{"formula": "ordered CdS0.25Te0.75", "sg": "No. 8", "xc": "rev-vdW-DF2", "theoretical band gap E_g [eV]": 0.2}